formula; symmetry; case; theory; remark; result; measured
InAu₂Ni; P4/mmm, #123; platinum on the gold site, 1 in 16; optB88-vdW; -; electronic DOS in a window of about ±0.4 eV centered on the Fermi energy 0.460 states/eV per atom; -
SnZnMnSe₄; Imma, #74; neutral missing zinc atom, 28-atom cell; GGA-PBEsol; -; "electronic DOS in a window of about ±0.4 eV centered on the Fermi energy 0.406 states/eV per atom; spin polarisation of the electronic states near the Fermi level 7.07 %; M_tot per cell 12.16 μ_B; highest spin moment of any atom 3.424 μ_B"; -
Ag₂Y₃Si₄; C2/m, #12; -; GGA-PBEsol; -; electronic DOS in a window of about ±0.4 eV centered on the Fermi energy 0.378 states/eV per atom; -
Hf₃Si₂; P4/mbm, #127; tin on the silicon site, 1 in 12; AM05; -; electronic DOS in a window of about ±0.4 eV centered on the Fermi energy 0.669 states/eV per atom; -
NaCl-type YbP; -; neutral hydrogen interstitial defect, 32-atom cell; r²SCAN; doubtful; electronic DOS in a window of about ±0.4 eV centered on the Fermi energy 4.831 states/eV per atom; -
Y₄CSeS₂; P2/m, #10; -; r²SCAN-L; -; electronic DOS in a window of about ±0.4 eV centered on the Fermi energy 0.292 states/eV per atom; -
RuWO₄; Cmmm, #65; neutral ruthenium antisite on the tungsten site, 24-atom cell; GGA-PBEsol; -; electronic DOS in a window of about ±0.4 eV centered on the Fermi energy 0.483 states/eV per atom; -
Ag₄Au₅; I4/mmm, #139; mercury on the gold site (next to 4 Ag and 8 Au), 1 in 15; vdW-DF3-opt2; -; electronic DOS in a window of about ±0.4 eV centered on the Fermi energy 0.304 states/eV per atom; -
monoclinic Nb₆C₅; -; vanadium on the niobium site (site 1 of 2), 1 in 18; r²SCAN+SOC; -; electronic DOS in a window of about ±0.4 eV centered on the Fermi energy 0.354 states/eV per atom; -
corundum V₂O₃; -; -; GGA-PBEsol; -; "electronic DOS in a window of about ±0.4 eV centered on the Fermi energy 0.513 states/eV per atom; spin polarisation of the electronic states near the Fermi level 22.95 %; highest spin moment of any atom 0.870 μ_B"; ordered moment 1.2 μB (for V)
CuIn; I4/m; -; r²SCAN+SOC; -; electronic DOS in a window of about ±0.4 eV centered on the Fermi energy 0.344 states/eV per atom; -
Ti3Co2Pd2As4; Pm; neutral Pd vacancy (10-fold site), 33-atom cell; HSE; -; electronic DOS in a window of about ±0.4 eV centered on the Fermi energy 0.387 states/eV per atom; -